Pb2MnV6O18 (space group R3) | r2SCAN | net magnetization 0.18 μB/atom
Ba2ZrTiO6 (space group Fm-3m, no. 225) | HSE06 | calculated minimum direct band gap 3.889 eV